DFT results

freestanding ZrO$_{2}$ membrane with (011) faces and 8 cation layers, derived from the polar oIII polymorph (Pca2_1), bulk P along [001], HCl surface density of 3 per 38 Å² on each of the two faces; one-shot HSE06 on r2SCAN+rVV10 orbitals and geometries (remark: not checked against measurements; the bare film is only metastable; it may have no barrier to the lower form; sensitive to the arrangement of H; only metastable); change in ionization potential relative to the bare film (from the bulk VBM, averaged over both surfaces) 2.10 eV